DFT results

clean W(110), ordered monolayer of the sulfonic acid C6H6O3S (R-SO3H → RSO3* + ½ H2, R = phenyl), coverage 3.54 molecules nm⁻², 1 per surface cell / optB88-vdW on rev-vdW-DF2 geometries (remark: not checked against measurements) / monolayer formation energy per molecule from the uncoated substrate and the vapor (negative values favorable) -2.83 eV
TiO2 (anatase, (101) surface, no adsorbates), ordered monolayer of the amine C10H6F17N (R-NH2 → RNH2*, R = 1H,1H,2H,2H-perfluorodecyl), coverage 2.07 molecules nm⁻², 2 per surface cell / rev-vdW-DF2 (remark: not checked against measurements) / monolayer formation energy per molecule from the uncoated substrate and the vapor (negative values favorable) -1.96 eV / area-normalized reaction energy with respect to the uncoated substrate and the vapor (negative values favorable) -4.1 eV/nm²
α-cristobalite SiO2(101) (4.9 single silanols/nm²), ordered monolayer of the silanetriol C2H8O3Si (O-H* + R-Si(OH)3 → O-Si(OH)2R* + H2O, R = ethyl), coverage 4.9 molecules nm⁻², 2 per surface cell / BEEF-vdW on rev-vdW-DF2 geometries (remark: not checked against measurements; the silanes aren't cross-linked) / monolayer formation energy per molecule from the uncoated substrate and the vapor (negative values favorable) -0.56 eV
clean Cu(111), ordered monolayer of the carboxylic acid C12H25NO2 (R-COOH → RCOO* + ½ H2, R = 11-aminoundecyl), coverage 4.55 molecules nm⁻², 1 per surface cell / optB88-vdW on rev-vdW-DF2 geometries (remark: not checked against measurements) / monolayer formation energy per molecule from the uncoated substrate and the vapor (negative values favorable) -2.11 eV
bare Cu2O(111), ordered monolayer of the thiol C10H5F17S (R-SH → RS* + H*, R = 1H,1H,2H,2H-perfluorodecyl, H* on a surface anion), 2.15 molecules per nm², 2 per cell / optB88-vdW on rev-vdW-DF2 geometries (remark: not checked against measurements; a non-stoichiometric surface may be more stable; includes a rearrangement of the surface) / monolayer formation energy per molecule from the uncoated substrate and the vapor (negative values favorable) -3.08 eV
H/Si(111) (1 ML, on-top sites), ordered monolayer of the alkene C14H28 (Si-H* + R-CH=CH2 → Si-CH2CH2R*, R = dodecyl), coverage 3.91 molecules nm⁻², 2 per surface cell / r2SCAN+rVV10 on rev-vdW-DF2 geometries (remark: not checked against measurements) / monolayer formation energy per molecule from the uncoated substrate and the vapor (negative values favorable) -2.45 eV
bare monoclinic ZrO2(-111), ordered monolayer of the thiol C8H18S (R-SH → RS* + H*, R = octyl, H* on a surface anion), 4.51 molecules per nm², 2 per cell / rev-vdW-DF2 (remark: not checked against measurements; protons moved, so the layer isn't quite the equation's product) / monolayer formation energy per molecule from the uncoated substrate and the vapor (negative values favorable) -1.67 eV / area-normalized reaction energy with respect to the uncoated substrate and the vapor (negative values favorable) -7.5 eV/nm²
4H-SiC(0001), with one OH on each top Si atom, ordered monolayer of the silanetriol C8H20O3Si (O-H* + R-Si(OH)3 → O-Si(OH)2R* + H2O, R = octyl), coverage 3.49 molecules nm⁻², 2 per surface cell / rev-vdW-DF2 (remark: not checked against measurements; on the hexagonally stacked one of this polytype's two terraces; the silanes aren't cross-linked) / monolayer formation energy per molecule from the uncoated substrate and the vapor (negative values favorable) -0.97 eV / area-normalized reaction energy with respect to the uncoated substrate and the vapor (negative values favorable) -3.4 eV/nm²
clean Mo(110), ordered monolayer of the thiol C6H5F9S (R-SH → RS* + ½ H2, R = 1H,1H,2H,2H-perfluorohexyl), coverage 3.58 molecules nm⁻², 1 per surface cell / rev-vdW-DF2 (remark: not checked against measurements) / monolayer formation energy per molecule from the uncoated substrate and the vapor (negative values favorable) -2.83 eV / area-normalized reaction energy with respect to the uncoated substrate and the vapor (negative values favorable) -10.1 eV/nm² / substrate work function before coating 4.86 eV
clean Ru(0001), ordered monolayer of the thiol C4H10S (R-SH → RS* + ½ H2, R = butyl), coverage 5.29 molecules nm⁻², 1 per surface cell / rev-vdW-DF2 (remark: not checked against measurements) / monolayer formation energy per molecule from the uncoated substrate and the vapor (negative values favorable) -2.41 eV / area-normalized reaction energy with respect to the uncoated substrate and the vapor (negative values favorable) -12.7 eV/nm² / substrate work function before coating 5.33 eV
bare Co(0001), ordered monolayer of the phosphonic acid C11H25O4P (R-PO(OH)2 → RPO3H* + ½ H2, R = 11-hydroxyundecyl), 3.17 molecules per nm², 1 per cell / optB88-vdW on rev-vdW-DF2 geometries (remark: not checked against measurements) / monolayer formation energy per molecule from the uncoated substrate and the vapor (negative values favorable) -3.07 eV
bare Pt(111), ordered monolayer of the thiol C12H26S (R-SH → RS* + ½ H2, R = dodecyl), 5 molecules per nm², 1 per cell / optB88-vdW on rev-vdW-DF2 geometries (remark: not checked against measurements) / monolayer formation energy per molecule from the uncoated substrate and the vapor (negative values favorable) -2.67 eV